HSE06+D3(BJ) gives a sheet of ScAsSe2Te (remark: doubtful) an E_vac − E_CBM of 4.0 eV.
HSE06 predicts that a two-dimensional structure of InS (uniaxially strained in-plane by +1.6%, normal to a shortest lattice vector, remaining dimensions unchanged) has an E_vac − E_CBM of 4.4 eV.
revPBE predicts that a two-dimensional structure of HgZnCl4 (uniaxial strain εyy = +1.5%, y in-plane and ⊥ shortest lattice vector) has an E_vac − E_CBM of 4.9 eV.
HSE06 predicts that a two-dimensional structure of GeSb2Te4 has an E_vac − E_CBM of 4.0 eV.
PBE gives a two-dimensional structure of V2O5 an E_vac − E_CBM of 7.2 eV.
r²SCAN gives a two-dimensional structure of PbSb2Te4 an E_vac − E_CBM of 4.2 eV.
HSE06 predicts that a two-dimensional structure of CoNbS4 (remark: doubtful: the step to a band edge, which was taken from another method's bands, may not hold here) has an E_vac − E_CBM of 5.0 eV.
MS2 gives a sheet of GeBiSbSe4 an E_vac − E_CBM of 4.8 eV.
rVV10 predicts that a two-dimensional structure of WMoO6 (remark: doubtful) has an E_vac − E_CBM of 7.1 eV.
SCAN predicts that a two-dimensional structure of BN has an E_vac − E_CBM of 0.8 eV.
PBE gives a two-dimensional structure of MoSeTe (strained +1.2% along both in-plane axes) (remark: doubtful) an E_vac − E_CBM of 4.4 eV.
HSE06@PBE predicts that a two-dimensional structure of YLuCl6 (strained +3% along both in-plane axes) has an E_vac − E_CBM of 2.4 eV.